{"formula": "AgZn2MnS4", "sg": "I-42m", "xc": "DFT (r2SCAN)", "bulk elastic modulus [GPa]": 70}
{"formula": "Sr5Ga2Ge", "sg": "I4/mcm, tetragonal", "xc": "DFT (r2SCAN)", "bulk elastic modulus [GPa]": 28}
{"formula": "ordered Ba0.5Sr0.5Cu", "sg": "P-6m2, hexagonal", "xc": "r2SCAN+rVV10", "bulk elastic modulus [GPa]": 22}
{"formula": "EuMoO4F", "sg": "P21/c", "xc": "DFT (r2SCAN)", "bulk elastic modulus [GPa]": 79}
{"formula": "NiCoMnS3", "sg": "P2_1/m, monoclinic", "xc": "r2SCAN+rVV10", "bulk elastic modulus [GPa]": 34}
{"formula": "Ba2SbO2Se2", "sg": "I4/mmm, tetragonal", "xc": "DFT (r2SCAN)", "bulk elastic modulus [GPa]": 56}
{"formula": "LaAgGa", "sg": "C2/m, monoclinic", "xc": "DFT (r2SCAN)", "bulk elastic modulus [GPa]": 62}
{"formula": "Y2ScHfP4", "sg": "P2/m, monoclinic", "xc": "DFT (r2SCAN)", "bulk elastic modulus [GPa]": 108}
{"formula": "cubic CsFeO2", "xc": "r2SCAN+U", "bulk elastic modulus [GPa]": 82}
{"formula": "Pd14InBi", "sg": "P4/mmm", "xc": "DFT (r2SCAN)", "bulk elastic modulus [GPa]": 168}
{"formula": "K2ZrTe3", "sg": "P2_1/c, monoclinic", "xc": "r2SCAN+rVV10", "bulk elastic modulus [GPa]": 18}
{"formula": "MoO2(TeO3)", "sg": "P2_1/c, monoclinic", "xc": "r2SCAN+rVV10", "bulk elastic modulus [GPa]": 39}